Within r²SCAN+rVV10, wurtzite GaN with Yb on 4.17% of the cation sites (stress-free, one quasi-random Ga46Yb2N48 cell, lowest unconstrained path found for polarization reversal in 48 formula units) (remark: 4f levels left out) is found to have a V‡ per cation site of 23.59 Å³, an axial ratio c/a of the saddle-point configuration of 1.643 and a theoretical bandgap (at the transition state) of 2.2 eV.

tetragonal (P42/nmc) HfO2 with Ca on 3.12% of the cation sites and compensating vacancies on 1.56% of the O sites (stress-free, one quasi-random Hf31CaO63 cell) was studied in r²SCAN+rVV10, where its V per cation equals 33.08 Å³.

Within r²SCAN+rVV10, Si-substituted GaN in the rocksalt structure (cation-site occupancy: 6.25% Si, 2.08% compensating vacancies) (zero pressure, one Ga44Si3N48 SQS) is found to have a V per cation of 18.41 Å³.

Within r²SCAN+rVV10, HfO2 (polar orthorhombic, No. 29) doped with Gd and Nb on 12.5% and 12.5% of the cation sites respectively (at zero stress, one Hf24Gd4Nb4O64 SQS realization, spatially uniform switching, roles of polar and spacer layers exchanged) (remark: 4f levels left out) is found to have a V‡ per cation site of 34.03 Å³ and a theoretical bandgap (at the transition state) of 3.6 eV.

polar orthorhombic HfO2 doped with 12.5% Ce (cation-site basis), dopant-ordered by filling adjacent cation planes perpendicular to the Pca2_1 c axis in turn (Hf28Ce4O64 cell at zero stress, most favorable ferroelectric switching path found without constraints in 32 formula units) was studied in r²SCAN+rVV10, where its V‡ per cation site equals 34.12 Å³ and its theoretical bandgap (at the transition state) equals 2.5 eV.

Within r²SCAN+rVV10, wurtzite GaN with 16.7% Mg and 16.7% Si on the cation sublattice (zero pressure, one Ga32Mg8Si8N48 SQS) is found to have a V per cation of 22.22 Å³, a c/a ratio of 1.619 and a mean wurtzite internal parameter u of 0.3781.

defective monoclinic HfO2 (P21/c) containing non-charge-compensated O vacancies, 1.56% of O sites (constrained to polar-phase (111) (ε_biaxial = +2%), own most stable orientation, Hf32O63 per cell) was studied in r²SCAN+rVV10, where its V per cation equals 33.06 Å³ and its half the trace of the in-plane stress tensor (tensile positive) equals -2.4 GPa.

wurtzite GaN with 16.7% La on the cation sublattice ((0001) film, in-plane biaxial strain +2%, a single quasi-random Ga40La8N48 configuration) was studied in r²SCAN+rVV10, where its V per cation equals 25.99 Å³, its c/a ratio equals 1.556, its mean wurtzite internal parameter u equals 0.3861 and its half the trace of the in-plane stress tensor (tensile positive) equals 5.9 GPa.

Within r²SCAN+rVV10, zinc blende Ga0.75Sc0.25N with Al on 16.7% of the cation sites (stress-free, one quasi-random Ga28Sc12Al8N48 cell) is found to have a V per cation of 23.74 Å³.

polar orthorhombic (Pca21) HfO2 ((101)-oriented film under 0% epitaxial (biaxial) strain, coherent switching by the shift-across (SA) path through Pbcm) was studied in r²SCAN+rVV10, where its V‡ per cation site equals 32.58 Å³ and its theoretical bandgap (at the transition state) equals 4.9 eV.

wurtzite AlN with 25% Mg and 12.5% Ta on the cation sublattice ((0001) film, in-plane biaxial strain 0%, a single quasi-random Al30Mg12Ta6N48 configuration) was studied in r²SCAN+rVV10, where its V per cation equals 22.64 Å³, its c/a ratio equals 1.570, its mean wurtzite internal parameter u equals 0.3865 and its half the trace of the in-plane stress tensor (tensile positive) equals 0.0 GPa.

Within r²SCAN+rVV10, wurtzite AlN with 50% Lu on the cation sublattice (unstressed, one Al24Lu24N48 SQS, uniform polarity inversion across the flat-layer hexagonal state) is found to have a V‡ per cation site of 25.25 Å³, an axial ratio c/a of the saddle-point configuration of 1.271 and a theoretical bandgap (at the transition state) of 1.4 eV.

wurtzite AlN with Zr on 6.25% of the cation sites and compensating vacancies on 2.08% of the cation sites (stress-free, one quasi-random Al44Zr3N48 cell, lowest unconstrained path found for polarization reversal in 48 formula units) was studied in r²SCAN+rVV10, where its V‡ per cation site equals 21.56 Å³, its axial ratio c/a of the saddle-point configuration equals 1.570 and its theoretical bandgap (at the transition state) equals 2.6 eV.

Within r²SCAN+rVV10, monoclinic (P21/c) HfO2 with Al on 12.5% of the cation sites and compensating vacancies on 3.12% of the O sites (clamped to the polar phase's (111) plane at 0% biaxial strain, in its own lowest orientation, one quasi-random Hf28Al4O62 cell) is found to have a V per cation of 34.33 Å³ and a half the trace of the in-plane stress tensor (tensile positive) of 3.1 GPa.

Within r²SCAN+rVV10, Pca2₁ ZrO2 with 6.25% Sc on cation sites, compensated by vacancies on 1.56% of O sites (ε = 0% (biaxial), (111) film, Zr30Sc2O63 SQS supercell, uniform P reversal, spacer and polar layers trading places) is found to have a V‡ per cation site of 33.81 Å³ and a theoretical bandgap (at the transition state) of 4.2 eV.

polar orthorhombic (Pca21) Hf0.5Zr0.5O2 (ε = +3% (biaxial), (001) film, Hf16Zr16O64 SQS supercell, uniform P reversal, spacer and polar layers trading places) was studied in r²SCAN+rVV10, where its V‡ per cation site equals 35.13 Å³ and its theoretical bandgap (at the transition state) equals 4.6 eV.

Within r²SCAN+rVV10, P42/nmc-phase ZrO2 whose cation sites are 6.25% Ga and whose O sites are 1.56% vacant, the vacancies compensating the dopant (epitaxially strained to the (111) plane of the polar phase at +1% biaxial strain, in its own lowest-energy orientation, single Zr30Ga2O63 SQS) is found to have a V per cation of 33.77 Å³ and a half the trace of the in-plane stress tensor (tensile positive) of 2.6 GPa.

ZrO2 (Pca2₁) doped with Ti at 3.12% of the cation sublattice (no applied stress, one quasirandom Zr31TiO64 supercell, single-domain homogeneous reversal, Pbcm-mediated, O crossing from one side of the cation planes to the other) was studied in r²SCAN+rVV10, where its V‡ per cation site equals 32.89 Å³ and its theoretical bandgap (at the transition state) equals 3.6 eV.

Within r²SCAN+rVV10, Al-doped m-HfO2 (P21/c), 6.25 cat% Al, with 1.56% compensating O vacancies (epitaxially strained to the (111) plane of the polar phase at +2% biaxial strain, in its own lowest-energy orientation, single Hf30Al2O63 SQS) is found to have a V per cation of 32.87 Å³ and a half the trace of the in-plane stress tensor (tensile positive) of -2.8 GPa.

Within r²SCAN+rVV10, tetragonal (P42/nmc) HfO2 co-doped with 3.12 at.% Al and 3.12 at.% Ta (cation basis) (zero pressure, one Hf30AlTaO64 SQS) (remark: the tetragonal cell is distorted, and is tetragonal only on average) is found to have a V per cation of 33.12 Å³.

Within r²SCAN+rVV10, wurtzite Al0.75Sc0.25N with 16.7% La on the cation sublattice ((0001) film, in-plane biaxial strain +1%, a single quasi-random Al28Sc12La8N48 configuration) is found to have a V per cation of 25.74 Å³, a c/a ratio of 1.516, a mean wurtzite internal parameter u of 0.3977 and a half the trace of the in-plane stress tensor (tensile positive) of 2.2 GPa.

layered hexagonal phase of AlN with a gadolinium cation fraction of 16.7%, constrained to stay flat (in-plane lattice fixed to that of wurtzite (0001) at -3% biaxial strain, one Al40Gd8N48 special quasirandom structure) was studied in r²SCAN+rVV10, where its V per cation equals 24.38 Å³, its c/a ratio equals 1.835 and its half the trace of the in-plane stress tensor (tensile positive) equals -6.6 GPa.

Within r²SCAN+rVV10, wurtzite AlN with 33.3% In on the cation sublattice ((0001) film, in-plane biaxial strain -2%, a single quasi-random Al32In16N48 configuration) is found to have a V per cation of 23.12 Å³, a c/a ratio of 1.665, a mean wurtzite internal parameter u of 0.3736 and a half the trace of the in-plane stress tensor (tensile positive) of -8.4 GPa.

Within r²SCAN+rVV10, wurtzite GaN with 33.3% Zn and 16.7% Ta on the cation sublattice (zero pressure, one Ga24Zn16Ta8N48 SQS) is found to have a V per cation of 23.94 Å³, a c/a ratio of 1.598 and a mean wurtzite internal parameter u of 0.3813.